{"compound": "ordered BaSn0.5Ge0.5Te2", "system": "two-dimensional structure", "method": "LDA", "remark": "doubtful", "E_vac − E_VBM [eV]": 3.85}
{"compound": "SnCdS2", "space_group": "P4mm", "method": "vdW-DF-cx", "⟨vF⟩ [10⁵ m/s]": 3.770}
{"compound": "Ge2HfN4", "space_group": "Pm, no. 6", "system": "under biaxial strain of +4.5% in the (010) plane", "method": "PBE", "computed smallest direct gap [eV]": 1.016}
{"compound": "RuCoAl2", "space_group": "P4mm, no. 99", "method": "MACE-MPA-0 (machine-learned potential)", "elastic modulus C44 [GPa]": 120.2, "ν_VRH": 0.244, "longitudinal wave velocity of the polycrystalline aggregate [km s⁻¹]": 6.965, "S-wave velocity of the polycrystalline material [km s⁻¹]": 4.054, "Debye temperature from elastic constants [K]": 574.5}
{"compound": "Hf3VC2N2", "space_group": "P3m1, no. 156", "method": "PBE", "remark": "doubtful: it includes the strain energy of another functional's geometry", "formation energy from the elements [eV per atom]": -0.62}
{"compound": "ZnS3", "space_group": "Pmm2, no. 25", "system": "cell parameters taken from MgS3", "method": "PBEsol", "remark": "doubtful", "DOS within ~0.2 eV of EF [states/eV per atom]": 0.186, "⟨vF⟩ [10⁵ m/s]": 11.80}
{"compound": "NaLiCu2O2", "space_group": "Immm", "method": "PBE", "remark": "doubtful: the cell isn't fully relaxed", "volume per atom [Å³/atom]": 14.2}
{"compound": "ordered NbAs0.25P0.75", "space_group": "Pmm2, no. 25", "system": "uniaxially strained by -1.5% along [010]", "method": "PBEsol", "maximum first-shell bond length around phosphorus [Å]": 2.530, "strain averaged over the two transverse directions [%]": 0.522}
{"compound": "Mn2SeSO8", "space_group": "Amm2", "system": "+2% biaxial strain in the (001) plane", "method": "CHGNet 0.3.0 (machine-learned potential)", "strain energy Es [meV/atom]": 2.647, "average in-plane normal stress (+ tensile, − compressive) [GPa]": 1.523}
{"compound": "FeCoPtNi", "space_group": "Pmm2, no. 25", "system": "uniaxially strained by +0.8% along [010]", "method": "PBEsol", "lattice parameter a [Å]": 2.604, "lattice constant b [Å]": 3.534, "lattice constant c [Å]": 5.197, "calculated density [g cm⁻³]": 12.79, "average nearest-neighbor distance [Å]": 2.501, "minimum first-shell distance around Fe [Å]": 2.506}
{"compound": "Ga2AlP2As", "space_group": "P3m1, no. 156", "system": "uniaxially strained by +1% along [1-100]", "method": "GW (G0W0@PBE)", "computed smallest direct gap [eV]": 2.255}
{"compound": "Nb6AlSiC4", "space_group": "P-6m2, no. 187", "system": "shear strain of +1.5% between the [11-20] and [1-100] directions", "method": "PBEsol", "average nearest-neighbor distance [Å]": 2.276, "minimum first-shell distance around C [Å]": 2.158, "maximum first-shell bond length around carbon [Å]": 2.233}
{"compound": "Cd3CoSe2S2", "space_group": "Amm2", "system": "spins ferromagnetic", "method": "RPBE", "volume per atom [Å³/atom]": 26.7}
{"compound": "Sc2CS", "space_group": "R3m", "method": "PET-MAD-S 1.6 (machine-learned potential)", "shear modulus (VRH average) [GPa]": 19.21, "Young's modulus (Voigt–Reuss–Hill average) [GPa]": 53.32, "elastic modulus C11 [GPa]": 118.3, "elastic modulus C12 [GPa]": 60.59, "elastic modulus C13 [GPa]": 49.37, "elastic modulus C33 [GPa]": 158.5}
{"compound": "TiSiO4", "space_group": "P2/c, no. 13", "system": "pressure: 4 GPa", "method": "PBEsol", "lattice parameter a [Å]": 5.137, "lattice constant b [Å]": 5.154, "lattice constant c [Å]": 5.078, "calculated density [g cm⁻³]": 3.982, "average nearest-neighbor distance [Å]": 1.801, "minimum first-shell distance around O [Å]": 1.773}
{"compound": "BiSbTe3", "space_group": "R3m", "system": "at 6 GPa", "method": "WC", "remark": "doubtful: the k-mesh, or the interpolation on it, may be too coarse", "DOS within ~0.2 eV of EF [states/eV per atom]": 0.357}
{"compound": "Al2Ru", "space_group": "P-3m1, no. 164", "method": "PET-OMAD-S (machine-learned potential)", "remark": "without LO-TO splitting", "maximum zone-center phonon frequency (no LO-TO splitting) [cm-1]": 359}
{"compound": "ordered Hf0.5Zr0.5Mo2N3", "space_group": "P312, no. 149", "method": "r2SCAN", "formation energy from the elements [eV per atom]": -0.84}
{"compound": "ordered ZnS0.5Se0.5", "space_group": "P-4m2, no. 115", "method": "WC", "remark": "doubtful: it includes the strain energy of another functional's geometry", "relative energy vs. the P3m1 polymorph [meV/atom]": -4.25}
{"compound": "PtPdGeSi", "space_group": "Pmn21", "method": "PET-OMat-S (machine-learned potential)", "lowest optical phonon frequency at Γ (imaginary shown as negative) [cm-1]": 55.11}
{"compound": "Cd2Hg2SeTe3", "space_group": "R3m", "system": "+1.5% biaxial strain in the (0001) plane", "method": "r2SCAN", "lattice parameter a [Å]": 4.650, "lattice constant c [Å]": 44.11, "calculated density [g cm⁻³]": 6.560, "average nearest-neighbor distance [Å]": 2.786, "minimum first-shell distance around Te [Å]": 2.835, "maximum first-shell bond length around tellurium [Å]": 2.848}
{"compound": "CuFeMn2O6", "space_group": "R3, no. 146", "method": "SevenNet-l3i5 (machine-learned potential)", "elastic modulus C11 [GPa]": 196.5, "elastic modulus C12 [GPa]": 176.7, "elastic modulus C13 [GPa]": 117.8, "elastic modulus C33 [GPa]": 233.9, "elastic modulus C44 [GPa]": 1.47}
{"compound": "Mo3NbO8", "space_group": "P2/m, no. 10", "method": "r2SCAN", "DOS within ~0.4 eV of EF [states/eV per atom]": 0.250, "spin polarisation near the Fermi level [%]": 84.86, "maximum local spin moment [μ_B]": 1.296}
{"compound": "ordered Zr0.5Ti0.5Si", "space_group": "Pmn21, no. 31", "system": "under biaxial strain of -1% in the (010) plane", "method": "PBE", "lattice parameter a [Å]": 3.692, "lattice constant b [Å]": 6.827, "lattice constant c [Å]": 5.132, "calculated density [g cm⁻³]": 5.013, "average nearest-neighbor distance [Å]": 2.530, "minimum first-shell distance around Zr [Å]": 2.684}